First-principles data

crystal & symmetry & functional & energy offset between the first and second valence bands [eV] \\
\hline
Na3LiMo2O8·6H2O & R3c & DFT (r2SCAN) & 0.00 \\
orthorhombic YPS & Pnma, no. 62 & DFT (r2SCAN) & 0.00 \\
PrTl$_3$S$_3$ & P2$_1$/m & r2SCAN+rVV10 & 0.08 \\
chalcopyrite BeGeN$_{2}$ & - & DFT (r2SCAN) & 0.00 \\
monoclinic Rb$_{3}$Pr$_{2}$YSe$_{6}$ & C2/m, no. 12 & r2SCAN+rVV10 & 0.00 \\
KSi & P-43n & DFT (r2SCAN) & 0.00 \\
orthorhombic Ca$_{3}$PbPo$_{4}$ & Pmmm, no. 47 & r2SCAN+rVV10 & 0.75 \\
YAgOSe & P4/nmm & DFT (r2SCAN) & 0.00 \\
orthorhombic CuGaSeS & I2$_{1}$2$_{1}$2$_{1}$, no. 24 & DFT (r2SCAN) & 0.03 \\
tetragonal Mg$_{2}$HfS$_{4}$ & P4$_{1}$22, no. 91 & DFT (r2SCAN) & 0.00 \\
trigonal K$_{3}$Lu(PO$_{4}$)$_{2}$ & P$\bar{3}$, no. 147 & DFT (r2SCAN) & 0.00 \\
monoclinic ErMo$_{2}$SbO$_{9}$ & C2/c, no. 15 & DFT (r2SCAN) & 0.00 \\
trigonal Cs$_{2}$NdTbTe$_{4}$ & P$\bar{3}$m1, no. 164 & r2SCAN+rVV10 & 0.00 \\
LaYCrN4 & P21/m & DFT (r2SCAN) & 0.34 \\
C11H12ClN & P21 & r2SCAN+rVV10 & 0.06 \\
Rb3DyHo2O6 & C2/m & DFT (r2SCAN) & 0.00 \\